Co (P63/mmc), freestanding 0.43-nm-diameter nanowire oriented along the [10-10] direction, 6 atoms per repeat by r²SCAN on rescaled PBEsol geometries (remark: not checked against measurements) => energy per atom relative to the bulk crystal at 0 K 1.695 eV/atom, surface excess energy based on nominal area at 0 K 2.78 J m⁻²
gaseous Hf(NH2)⁺, singlet, cation of: amidohafnium by B2GP-PLYP-D3(BJ)//ωB97X-D3(BJ) => singlet–triplet electronic energy gap (ET − ES) 0.39 eV
alpha-Al2O3 (R-3c), H_O center, charge -1, H relaxed off the site, like an interstitial beside a vacancy, no free-carrier scattering, 1e20 defects/cm³, averaged over directions by HSE06 (partly with r²SCAN force constants) + T-matrix and Boltzmann transport (remark: the same calculation in r2SCAN missed its lab check on dopants that give free carriers; the defect's scattering is probably a little low) => lattice thermal conductivity at 300 K with defect scattering from force-constant changes only 27.6 W/(m K)
polar Pca2₁ ZrO2 containing Ca on 3.12% of cation sites together with compensating O-site vacancies on 1.56% of O sites, (111) film at -2% biaxial strain, one quasi-random Zr31CaO63 cell, uniform polarization reversal with oxygen crossing the cation planes, through Pbcm by r²SCAN+rVV10 => cell volume per cation at the saddle point 32.76 Å³, calculated energy gap (at the transition state) 3.67 eV
gas-phase dissociative ionization e⁻ + ZrMeF3 → ZrF3 + CH3⁺ + 2 e⁻ by CCSD(T)//ωB97X-D3(BJ) (remark: not checked against measurements) => thermochemical threshold Eth(0 K) 12.96 eV
amorphous InGaZnO4 with 6.9 OH per nm², reaction O-H* + SiHCl3 → O-SiHCl2* + HCl (first ligand exchange), 1.16 nm² cell by HSE06-D3(BJ)//r²SCAN+rVV10 (remark: r2SCAN+rVV10 missed its lab check on barriers; a higher saddle may lie on the way; one patch of a glass that a learned potential made; other bonds change too) => transition-state energy above the adsorbed reactants 0.43 eV, overall Ea (max. rise from any state to a later state, incl. desorption) 0.56 eV
polar orthorhombic HfO2 (Pca21), Ir_Hf center, with the pure elements as reservoirs by HSE06 hybrid DFT (remark: a hybrid suits this metal reservoir poorly; not checked against measurements) => formation energy for EF in the middle of the band gap 9.73 eV, energetically most favorable charge state, Fermi level halfway between VBM and CBM -1 e, formation energy at the VBM for charge state +3 7.27 eV, formation energy at the VBM for charge state +2 7.39 eV, formation energy at the VBM for charge state +1 8.38 eV, formation energy at the VBM for charge state 0 10.10 eV
hydroxylated m-ZrO2(-111) surface (4.5 bridging OH/nm²), reaction Zr(NMe2)4 → Zr(NMe2)3* + NMe2* (with further changes of bonds; Zr(NMe2)4 = tetrakis(dimethylamido)zirconium), 1.33 nm² cell by optB88-vdW//r²SCAN+rVV10 (remark: r2SCAN+rVV10 missed its lab check on barriers; a lower path may exist; includes a rearrangement of the surface) => ΔE‡ (from the adsorbed state) 1.39 eV
conversion of Al(CH3CH(CH2)CH3)2 and TiF4 into Al(CH3CH(CH2)CH3)2F and TiF3 (all adsorbed) on the aluminum-terminated (110) face of Al3Ti by optB88-vdW//rev-vdW-DF2 (remark: this method puts whole depositions too far uphill) => reaction energy with each species adsorbed separately 0.50 eV
interstitial Cl in amorphous In-Zn oxide (In:Zn = 1:2), charge -1, as a chloride ion, with Cl bonded to Zn at 2.26 Å, Zn at 2.58 Å by r2SCAN meta-GGA (remark: a learned potential made the glass) => wavenumber of the highest harmonic normal mode of the defect in a frozen host 291 cm-1, net charge on that Cl (Bader partitioning) -0.69 e
α-quartz SiO2, Ga_Si center, in its lowest form at each charge by r2SCAN meta-GGA (remark: not checked against measurements) => lowest eigenvalue of the elastic dipole tensor in charge state -1, with the Fermi level at the VBM (positive for lattice expansion) 0.7 eV, P2 (principal elastic dipole components ordered P1 ≤ P2 ≤ P3, positive = expansive), q = -1, EF = E_VBM 1.3 eV, most positive principal value of the elastic dipole tensor for charge state -1, Fermi level pinned at the VBM (positive for an expansive defect) 4.6 eV
gaseous Pt(PF3)⁻, doublet, anion of: (trifluorophosphine)platinum by ωB97X-D3(BJ) => Pt partial atomic charge (Hirshfeld) -0.65 e, PF3 ligand charge (Hirshfeld) -0.35 e, net Hirshfeld spin population at the Pt site 0.90, Hirshfeld spin population on the trifluorophosphine ligand 0.10
adsorbate-free Mo (110) facet, Xe atom (bonded to Mo of the surface) of reacted XeF2 (split into Xe (on Mo) and 2 × F (on Mo)), coverage 0.89 per nm² by RPBE ΔSCF on r²SCAN+rVV10 geometries (remark: not checked against measurements; other products may be lower) => Xe 3d5/2 binding energy shift relative to Xe bonded to 2 F in gas-phase XeF2, with the work function of the adsorbate-free surface added -4.43 eV
the gas-phase reaction Co(vtms)(CO)2(NO) → Co(vtms)(CO)(NO) + CO, vtms: vinyltrimethylsilane by a collision-limit estimate on r²SCAN-D4//PBE0-D3(BJ) (remark: not checked against measurements; the functionals disagree widely; the program warned about an electronic state) => common logarithm of an upper bound on the high-pressure-limit rate constant in s⁻¹ at 200 °C 2.3, common logarithm of an upper bound on the high-pressure-limit rate constant in s⁻¹ at 300 °C 5.1, common logarithm of an upper bound on the high-pressure-limit rate constant in s⁻¹ at 400 °C 7.0
the reaction MoO2I2* → MoO2I* + I* on Si-terminated Mo3Si(110) by r²SCAN+rVV10//rev-vdW-DF2 (remark: this method puts whole depositions too far uphill) => reaction energy with each species adsorbed separately 0.13 eV
CF2 on W(110) precovered with 0.5 ML O in threefold hollow sites, (2×1) cell, coverage 0.88 per nm², reacted: split into CF (on W) and F (on W), 1 C-F bond opened by vdW-DF2 (remark: not checked against measurements; other products may be lower) => E_ads for reactive adsorption from the gas phase (negative if exothermic) -3.24 eV
amorphous multicomponent oxide with In, Ga and Zn cations in a mole ratio of 5:1:6, Zn atom (bonded to 4 O; 3.71 Å from the defect) at an O vacancy (charge +2; the missing O was bonded to 2 In and 2 Zn; nearest metals In at 2.5 Å, Zn at 2.6 Å, Zn at 2.6 Å, Zn at 2.6 Å and In at 2.7 Å) by LAK on r²SCAN geometries (remark: such values missed their lab check; a learned potential made the glass) => QCC C_Q for Zn-67 14.7 MHz
dissociative electron ionisation of isolated RuH(PF3) (products: RuH, PF3⁺, 2 e⁻) by PBE0-D3(BJ)//ωB97X-D3(BJ) (remark: not checked against measurements) => thermochemical threshold Eth(0 K) 13.22 eV
AlH(N(CH3)2)2 adsorbed on Al-terminated RuAl(100) by r²SCAN+rVV10//rev-vdW-DF2 (remark: the same calculation in rev-vdW-DF2 missed its lab check on binding energies) => harmonic Gibbs free energy of adsorption at 10 Pa and 200 °C -2.00 eV, harmonic Gibbs free energy of adsorption at 10 Pa and 300 °C -1.68 eV, harmonic Gibbs free energy of adsorption at 10 Pa and 400 °C -1.36 eV
Mg_Si defect in the first atomic layer of Si-terminated t-WSi2(112) by rev-vdW-DF2 => perpendicular height of magnesium measured from the outermost atoms of the clean surface 0.37 Å, displacement Δr of Mg from its nominal lattice site 0.37 Å, distance between Mg and the closest Si atom 2.76 Å, distance between Mg and the closest W atom 2.77 Å, Bader charge on Mg 1.33 e, maximum host-atom displacement 0.10 Å
NiAl (Pm-3m), (2 2 -1) surface, unreconstructed, vicinal to (110), second lowest-energy edge termination in PBEsol at midway chemical potentials, whose least coordinated atom is Ni with 7 neighbours, with 0.5 fewer Al atoms per period than the crystal and its terraces would have by DFT (PBEsol) (remark: not checked against measurements) => workfunction 4.68 eV
gas-phase reaction HfCpCl3 + cyclo[OSiH2OSiH2OSiH2] → Hf(OSiH2OSiH2OSiH2(cyclo[CHCHCHCHCH]))Cl3, second reactant: a molecular model of a siloxane ring of three Si; surface modeled: silica by ωB97M-V//ωB97X-D3(BJ) => ratio of the Eckart tunneling-corrected to the uncorrected rate constant for the highest TS at 100 °C 1, ratio of the Eckart tunneling-corrected to the uncorrected rate constant for the highest TS at 200 °C 1, ratio of the Eckart tunneling-corrected to the uncorrected rate constant for the highest TS at 300 °C 1, ratio of the Eckart tunneling-corrected to the uncorrected rate constant for the highest TS at 400 °C 1
Zr3Cu4Si4 (Immm), r2SCAN structure, axes a < b < c by LAK + Boltzmann transport with a constant relaxation time (remark: the same calculation in r2SCAN missed its lab check on Hall coefficients for a constant mean free path) => weak-field ordinary Hall coefficient at 295 K with the magnetic field along the a axis -0.438 ×10⁻¹⁰ m³/C, ordinary Hall coefficient R0 at 295 K in a weak field parallel to b (negative for electron-like carriers) 4.09 ×10⁻¹⁰ m³/C, ordinary weak-field Hall coefficient at 295 K with the field along the c axis (negative for electron-like carriers) 7.93 ×10⁻¹⁰ m³/C, direction-averaged ordinary low-field Hall coefficient RH at 295 K (negative for electrons) 3.86 ×10⁻¹⁰ m³/C
SrAg2 (Imma), r2SCAN structure, axes a < b < c by r²SCAN with spin–orbit coupling => mean Fermi velocity vF 7.81 ×10⁵ m/s